[optB86b-vdW] ilmenite-type TiSnO3 [No. 148]: volume = 15.4 Å³/atom
[a learned potential, on a structure that the potential relaxed and DFT didn't] BaPdSi [No. 62]: volume by a learned potential, on a structure that it relaxed and DFT didn't = 26.00 Å³ per atom, formation energy by a learned potential, on a structure that it relaxed and DFT didn't = -0.666 eV per atom, energy above rivals by a learned potential, on a structure that it relaxed and DFT didn't = 91 meV per atom
[r2SCAN] ScRhH [Pmma]: resistivity at 300 K = 11.0 μΩ cm
[rev-vdW-DF2] GeBiAt [R-3m]: magnetic moment = 0.00 μB/atom